DFT results

- gallium zinc oxide (amorphous, 1 Ga per 1 Zn), O atom (bonded to 2 Ga and 1 Zn at 1.84 to 1.95 Å), defect-free, quenched sample 5: r2SCAN with semicore states (remark: such values missed their lab check; a learned potential made the glass) electric quadrupole coupling constant C_Q of the O-17 nucleus 6.52 MHz